Compound, Symmetry, System, Functional, Remark, Result
MgHg2Zn2Te5, Imm2, "(100) surface, 6.7 Å film", SevenNet-0 (machine-learned potential), -, γ_surf 0.2 J m-2
auricupride (AuCu₃), -, "Sb_Au defect, sublattice concentration 1/8", PET-OMat-S (machine-learned potential), -, substitution energy 0.6 eV
Ni₄Al, #12, "Pb_Al defect, sublattice concentration 1/6", r2SCAN+rVV10, -, density of states within about 0.4 eV of the Fermi energy 1.271 states/eV per atom
Ge₇Si, #6, "neutral V_Si defect, Si-rich case, periodic cell with 32 atoms", PBEsol, -, formation enthalpy 2.2 eV
Ga3Al2BAs6, P3m1, "Hg substituting for Al (site 1 of 2), 1 in 6", HSE06, doubtful: it includes the strain energy of another functional's geometry, substitution energy 2.4 eV
CaZrTi₂O₇, #5, "P_O defect (site 3 of 4), sublattice concentration 1/21", r²SCAN, -, substitution energy 6.1 eV
Zr₄TiZn₅, #123, -, HSE06, -, calculated electronic band gap 0.0 eV
Ga₆P₃As₂Sb, #6, "neutral V_Ga defect (site 3 of 6), 24-atom host supercell", HSE06, doubtful, calculated largest energy gap near the Fermi level 0.233 eV
SnFBr, #11, "two-dimensional structure, thickness of 2 layers", HSE06, -, calculated electronic band gap 4.3 eV
ScAuGa, #187, "Hg_Ga defect, sublattice concentration 1/12", LDA, -, density of states within about 0.4 eV of the Fermi energy 0.542 states/eV per atom
TiIrPt(112̄0) surface, #194, slab thickness = 8.7 Å, HSE06, -, density of states within about 0.2 eV of the Fermi energy 0.387 states/eV per atom
Li₂BF₅, #70, "Ge_B defect, sublattice concentration 1/4", HSE06, -, calculated largest energy gap near the Fermi level 4.177 eV; calculated E_gap (HOMO-LUMO) 2.745 eV; total magnetization of the cell 1 μ_B; largest local magnetic moment (spin contribution) 0.399 μ_B
ramsdellite TiO2, Pnma, "Au substituting for Ti, 1 in 8", PBEsol+U, -, total magnetization of the cell 1 μ_B; largest local magnetic moment (spin contribution) 0.344 μ_B
Li₂Cu₂TiS₄(001) surface, #121, slab thickness = 22.5 Å, r²SCAN, -, calculated electronic band gap 1.9 eV
NbIr₂Rh, #123, "Ta_Nb defect, doped with 25% tantalum", HSE06, "doubtful: the k-mesh, or the interpolation on it, may be too coarse", density of states within about 0.4 eV of the Fermi energy 0.269 states/eV per atom
K₃Ag₃As₂, #166, -, HSE06, -, ΔEf -0.4 eV per atom